First-principles data

Formula & System & Theory & Remark & Energy barrier per unit area for interlayer sliding [meV/Å^2] & Maximum interfacial shear stress between the sliding layers [MPa] & Single-layer 2D elastic constant C11 [N/m] & Single-layer 2D elastic constant C12 [N/m] \\
\hline
a bilayer of WSSe (Se-W-S from the bottom) on WSSe (S-W-Se from the bottom) sliding from AbA BcB to AbA CaC stacking & at -4% biaxial strain, sites lettered from the bottom, anions in capitals & r2SCAN+rVV10 & not checked against measurements & 1.260 & 353 & 196.0 & 38.0 \\